HSE06 run on ordered CdS0.5Se0.5 [I2_12_12_1], Sb_S defect (site 1 of 2), 1 out of 8 (remark: doubtful) finished: calculated largest gap near EF = 0.333 eV, cell spin magnetic moment = 1 Bohr magnetons, maximum site-projected spin moment = 0.427 Bohr magnetons
HSE06 run on ordered Sr0.75Ca0.25O [Pm-3m], S_O defect (next to 6 Sr), 1 out of 16 finished: calculated largest gap near EF = 4.540 eV, calculated gap between the highest occupied and lowest unoccupied levels = 4.540 eV
HSE06 run on In2MnZnF6 [Fm-3m] finished: calculated largest gap near EF = 3.709 eV, calculated gap between the highest occupied and lowest unoccupied levels = 3.709 eV, maximum site-projected spin moment = 4.465 Bohr magnetons
HSE06 run on Zn3Mo2O9 [P21/m], Ge substituting for Mo (site 2 of 2), 1 in 4 finished: calculated largest gap near EF = 3.083 eV, calculated gap between the highest occupied and lowest unoccupied levels = 0.539 eV, cell spin magnetic moment = 2 Bohr magnetons, maximum site-projected spin moment = 0.707 Bohr magnetons
HSE06 run on K2NaCoN6O12 [Fm-3], neutral H_i defect, supercell of 44 atoms finished: calculated largest gap near EF = 2.580 eV, calculated gap between the highest occupied and lowest unoccupied levels = 2.580 eV, cell spin magnetic moment = 1 Bohr magnetons, maximum site-projected spin moment = 0.250 Bohr magnetons
HSE06 run on ZrVSi2O7 [C2] finished: calculated largest gap near EF = 2.848 eV, calculated gap between the highest occupied and lowest unoccupied levels = 2.848 eV, maximum site-projected spin moment = 2.665 Bohr magnetons
r2SCAN+D4 run on Sr2CaSbBr3 [P4/mmm] finished: calculated largest gap near EF = 1.800 eV, calculated gap between the highest occupied and lowest unoccupied levels = 1.800 eV
SCAN run on Ga9TeSe5S3 [P3], far pair finished: calculated largest gap near EF = 1.171 eV, calculated gap between the highest occupied and lowest unoccupied levels = 1.171 eV